{"formula": "HfPu2Rb2Se6", "sg": "No. 12", "xc": "r²SCAN+rVV10", "enthalpy of formation [eV per atom]": -1.74}